Simulation summary

| Formula | System | Theory | Remark | Result |
|---|---|---|---|---|
| decomposition of AlH(CH3)2* to AlH(CH3)* + CH3* on Br-covered Al/Sc-terminated Al3Sc(111) at 8.6 Br/nm² | supercell area of 1.16 nm² | r2SCAN+rVV10//rev-vdW-DF2 | the same calculation in rev-vdW-DF2 missed its lab check on clean surfaces' barriers; no saddle, and the path may rise further | ΔE_max of the proposed path vs. adsorbed reactant 1.60 eV; barrier along the proposed path, relative to the gas-phase reactant 0.66 eV |
| Hf(NH3)F*-to-Hf(NH2)(HF)* step over the Hf/N-terminated HfN(100) facet | - | rev-vdW-DF2 | this method missed its lab check; probably too high; no saddle, and the path may rise further; a reactant or product has no intact minimum | ΔE_max of the proposed path vs. adsorbed reactant 2.40 eV |
| cleavage of RuF5* into RuF4* and F* on CsCl-structured RuSi(110) with Ru/Si termination and 14.4 preadsorbed Si per nm² | supercell area of 0.97 nm² | rev-vdW-DF2 | this method missed its lab check on clean surfaces' barriers; an adsorbed state may be short-lived; it may split as it lands; no saddle was found on the path; further bonds break past the saddle | ΔE_max of the proposed path vs. adsorbed reactant 0.00 eV |
| reaction MoO2(acac)2* → MoO2(acac)* + acac* on Mo(110) precovered with 3.4 C2H5 per nm² | 1.75 nm² cell, acac: acetylacetonate | optB88-vdW//rev-vdW-DF2 | the same calculation in rev-vdW-DF2 missed its lab check on clean surfaces' barriers; the barrier may be far too high, as the path may not begin at the reactant's lowest pose; the barrier may be far too high, as the top wasn't joined to the reactant; no saddle, as the path falls straight to the products | ΔE_max of the proposed path vs. adsorbed reactant 0.57 eV; barrier along the proposed path, relative to the gas-phase reactant -4.61 eV |
| reaction AlH3(N(CH3)3)* → AlH3* + N(CH3)3* on Al/Ir-terminated IrAl(110) precovered with 9.8 F per nm² | supercell area of 1.02 nm² | optB88-vdW//rev-vdW-DF2 | the same calculation in rev-vdW-DF2 missed its lab check on clean surfaces' barriers; the surface itself rearranges; a bond is so stretched that an adsorbate may be little more than its pieces; the layer rearranges into a lower form than its reference; it may split as it lands; the layer has a lower arrangement that the search missed; counts from the reactant's rearranged layer; the search may have missed a lower arrangement of the layer; may include a further rebuilding of the surface; no saddle was found on the path | ΔE_max of the proposed path vs. adsorbed reactant 1.00 eV |
| reaction Al(dmap)(CH3)2* → Al(dmap)(CH3)* + CH3* on Al-terminated NiAl(100) | dmap: 1-dimethylamino-2-propoxide | rev-vdW-DF2 | this method missed its lab check; no saddle, as the path falls straight to the products; the top lies below the separated reactants or products | ΔE_max of the proposed path vs. adsorbed reactant -0.02 eV; barrier along the proposed path, relative to the gas-phase reactant -2.26 eV |
| HCOOH(ads) → COOH(ads) + H(ads) on Me-amd-precovered (2.4 nm⁻²) Ru(10-15) | 1.69 nm² cell, Me-amd: N,N'-dimethylacetamidinate | rev-vdW-DF2 | this method missed its lab check on clean surfaces' barriers; no saddle, as the path falls straight to the products | ΔE_max of the proposed path vs. adsorbed reactant 0.10 eV; maximum of the proposed path's energy profile (separately adsorbed products set to zero) 1.12 eV |
| *SiHCl → *SiH + *Cl on the Si/Ti-terminated Ti5Si3(0001) facet | - | rev-vdW-DF2 | this method missed its lab check; the program warned about an electronic state; no saddle, and the path may rise further | ΔE_max of the proposed path vs. adsorbed reactant 0.15 eV |